First-principles data

| crystal | space group | experimental value | functional | result |
|---|---|---|---|---|
| UB9 | R-3m, No. 166 | - | GGA-PBE | magnetic moment per atom 0.00 μ_B/atom |
| KNaVF6 | P4/nmm, No. 129 | - | r2SCAN meta-GGA | formation energy per atom -3.20 eV atom⁻¹ |
| Ca2N | R-3m, No. 166 | - | rev-vdW-DF2 | formation energy per atom -0.90 eV atom⁻¹ |
| BaLuO2Cl | Cmcm, No. 63 | - | HSE06 hybrid DFT | calculated electronic band gap 5.12 eV |
| CsSrBr3 | P4/mbm, No. 127 | - | r2SCAN+rVV10 | formation energy per atom -2.28 eV atom⁻¹ |
| Ca2Pt3O8 | R-3m, No. 166 | - | r2SCAN meta-GGA | formation energy per atom -1.54 eV atom⁻¹ |
| KYSe2 | R-3m, No. 166 | - | r2SCAN+rVV10 | density ρ 4.16 g/cm3; energy above the convex hull of competing phases -205 meV per atom; atomization energy per atom 4.73 eV atom⁻¹ |
| LiScCuGa | F-43m | - | HSE06 with spin-orbit coupling | calculated electronic band gap 0.08 eV |
| DyCrB4 | Pbam, No. 55 | - | GGA-PBEsol | formation energy per atom -0.72 eV atom⁻¹ |
| LiLuO2 | Pnma | - | r2SCAN meta-GGA | density ρ 7.54 g/cm3; energy above the convex hull of competing phases -27 meV per atom; atomization energy per atom 6.04 eV atom⁻¹ |
| MgNi6 | R-3, No. 148 | - | r2SCAN meta-GGA | formation energy per atom 0.00 eV atom⁻¹ |
| WTe2 | Pnma, No. 62 | WTe2 (Pmn21): formation enthalpy -38 kJ/mol (single crystal, 298.15 K, fluorine combustion calorimetry) | r2SCAN meta-GGA | formation energy per atom -0.12 eV atom⁻¹ |